Within r²SCAN+rVV10, NbSeTe (P3m1) (remark: doubtful: it includes the strain energy of another functional's geometry) is found to have an E_f of -0.71 eV atom⁻¹.
Within PBE+U, Fe4SiO7 (P3) is found to have an E_f of -1.97 eV atom⁻¹.